Calculated properties

1. Ge4Se3S (P-1), Pb on Ge's site, an ordered alloy, on the 2i site with 1 S + 2 Se neighbours at a mean 2.53 Å: DD-RSH-CAM nearest-neighbor Pb-S distance (charge state 0) 2.76 Å, off-centre displacement of the Pb atom at charge 0 0.27 Å